Calculated properties

Crystal  Case  Method  Remark  Result
adsorbate-free β-Ga₂O₃(010)  etch step *GaCl2 + HCl(g) → *GaCl2-Cl + H (on 1 O), where Cl is shared with Ga (HCl splitting its H-Cl bond; once the site has reacted with 2 HCl), 1.37 nm² slab model  r2SCAN+rVV10  not checked against measurements; other bonds change too; the surface is metastable, as it has a lower form  relative energy of the product (separated reactants = 0) -1.86 eV
a single Ru adatom on monolayer MoSe2  -  DFT-PBEsol  the same calculation in r2SCAN+rVV10 missed its lab check on barriers  hopping barrier along the easiest diffusion direction 1.174 eV
amorphous oxide of In and Zn in the atomic ratio 1:3  O atom (bonded to 2 In and 2 Zn; 3.48 Å from the defect) at an O vacancy (charge +2; the missing O was bonded to 1 In and 2 Zn; nearest metals Zn at 2.2 Å, In at 2.2 Å, Zn at 2.2 Å, Zn at 2.5 Å and Zn at 2.8 Å)  LAK on r2SCAN geometries  such values missed their lab check; a learned potential made the glass  ¹⁷O quadrupolar coupling constant C_Q 1.62 MHz
surface reaction Co(CH₂CHCH₂)(CO)₃(a) → Co(CO)₃(a) + CH₂CHCH₂(a) on Si-terminated CoSi₂(111) with Co preadsorbed at 6.1 atoms nm⁻²  lateral cell area: 1.49 nm²  RPBE//rev-vdW-DF2  the barrier may be far too high, as the path may not begin at the reactant's lowest pose; a lower path, on which other bonds change too, may exist; only an estimate, as no saddle converged  E_TS relative to the gas-phase reactant 0.16 eV